crystal & symmetry & functional & result \\
\hline
TiMnAs & P4/nmm & DFT-r2SCAN & magnetization M 0.63 μB/atom \\
Cs2RbP7 & Cm & r²SCAN+rVV10 & V/N 33.2 Å3/atom \\
CuLuSb$_{2}$ & P4/nmm & DFT-r2SCAN & shear modulus of elasticity 22 GPa; Young's modulus E 59 GPa \\
P$_{2}$TeO$_{7}$ & P2$_{1}$ & DFT-r2SCAN & crystal density 3.22 g/cm^3; decomposition energy (negative if stable) -16 meV atom⁻¹; cohesive energy of the solid 4.79 eV per atom \\
BiBaCs & Pnma & r²SCAN with spin-orbit coupling & bandgap computed using r2SCAN with SOC 1.01 eV \\
GaZn$_{2}$LuO$_{5}$ & P6$_{3}$/mmc & DFT-HSE06 & calculated band-gap energy 3.72 eV \\
BaSrC$_{2}$O$_{6}$ & P2$_{1}$/m & DFT-r2SCAN & V/N 14.6 Å3/atom \\
NiCsSb & Pnma & DFT-r2SCAN & V/N 35.3 Å3/atom \\